## freestanding HfO₂ membrane with (011) faces and 8 cation layers, derived from the polar oIII polymorph (Pca2_1), P ∥ c, 1 HF(ads) per face, 37 Å² cell
PBEsol on r2SCAN+rVV10 geometries results
remark: not checked against measurements; includes the effect of the field from its faces' net charge; the bare film is only metastable; it may have no barrier to the lower form; only metastable
E_ads per HF on the clean slab (negative if exothermic): -2.439 eV

## substrate-free Hf₀.₅Zr₀.₅O₂ film 6 cation layers thick, cut parallel to the (001) plane of the tetragonal P42/nmc crystal, 1 NH₃ adsorbed on each side of the slab per 26 Å² cell, Hf and Zr on alternating planes, indexed to a 3.6 × 3.6 × 5.2 Å bulk cell
one-shot HSE06 on r2SCAN+rVV10 orbitals and geometries results
remark: not checked against measurements; the film left that phase as it relaxed, and what it became depends on the search; the bare film is only metastable
E_ads per NH₃ on the clean slab (negative if exothermic): -1.436 eV

## freestanding ZrO₂ membrane with (001) faces and 8 cation layers, derived from the polar oIII polymorph (Pca2_1), c as the polar axis, 1×2 slab, 1 O²⁻ removed from the negative side and placed on the positive side in each 53 Å² cell
LDA on r2SCAN+rVV10 geometries results
remark: not checked against measurements; rough, as the bare film leaves this phase
energy change relative to the bare film per pair of surface charges added (negative = favorable): 2.679 eV